Computed values

At the hybrid DFT (HSE06) level, ScUO4 (space group C2/c) shows a calculated band gap of 2.6 eV.
At the DFT (r2SCAN) level, copper(I) sulfide (space group C2/c, No. 15) shows a bulk modulus of 61 GPa.
At the r²SCAN+rVV10 level, RbCoO2 (space group P4/nmm, No. 129) shows a magnetic moment of 0.0 μB/atom.
According to r²SCAN+rVV10, KZnAs (space group P213, No. 198) has a density of 3.88 g/cm³, an energy above competing phases of 95 meV/atom and a cohesive energy of 2.39 eV/atom.
At the r²SCAN+rVV10 level, Cs2AgCuBr6 (space group Fm-3m, No. 225) shows a volume of 29 Å³/atom.
According to DFT (r2SCAN), LaFeNi2 (space group C2/m, No. 12) has a magnetic moment of 0.7 μB/atom.
At the DFT (r2SCAN) level, BaFe2HgAs2 (space group P4mm, No. 99) shows a formation energy of -0.5 eV/atom.
At the DFT (r2SCAN) level, Ta3ReS6 (space group P63/mcm) shows a shear modulus of 93 GPa and a Young's modulus of 227 GPa.